Calculated properties

reaction Al(N(CH3)2)(iPr-amd)* → Al(N(CH3)2)* + iPr-amd* on Al/Ni-terminated NiAl(110), iPr-amd: N,N'-diisopropylacetamidinate by optB88-vdW//rev-vdW-DF2 (remark: this method puts whole depositions too far uphill) -> reaction energy (each species adsorbed separately) 1.06 eV
transition state in the aqueous cleavage of the Si-O bond of Si(CH3)3-OH (a cluster model of a low-k organosilicate) by H3PO4, 3 further explicit waters, etchant at 1 mol/L, direct path with no adduct; at this point: Si-O forms and Si-O breaks by ωB97M-V/SMD//B3LYP-D4 (remark: a structure keeps a stray imaginary mode) -> Si-O Wiberg bond order (bond to the leaving group) 0.46, intrinsic atomic orbital charge on the central Si 1.52 e, intrinsic atomic orbital charge on the leaving O -0.71 e, Si-O Wiberg bond order (forming bond) 0.18
the aqueous cleavage of the Si-O bond of Si(OH)3-OTi(OH)3 (a cluster model of a silicate of Ti) by HF2⁻, 3 further explicit waters, etchant at 1 mol/L, associative path by ωB97M-V/SMD//B3LYP-D4 (remark: this method missed its lab check; includes the metal's uptake of water; the metal may hold too few waters; forms with a further bridge, which can be much lower, were left out) -> electronic energy of the reactant complex relative to the separated reactants -81.3 kJ/mol, electronic energy of the first transition state relative to the separated reactants (Si-F forms and H transfer) -41.5 kJ/mol, electronic energy of the intermediate relative to the separated reactants (adduct) -59.9 kJ/mol, electronic energy of the second transition state relative to the separated reactants (Si-O breaks) -39.8 kJ/mol, electronic energy of the product complex relative to the separated reactants -68.3 kJ/mol
substitutional niobium on the tungsten sublattice of a suspended 2H-WS₂ monolayer at 2% compressive biaxial strain by r2SCAN+rVV10 (remark: depends on the cell's size; a carrier spreads over the cell; such values missed their lab check) -> transition level above valence band (0/-1) 0.50 eV, transition level below conduction band (0/-1) 1.60 eV, transition level relative to the vacuum level (0/-1) -5.36 eV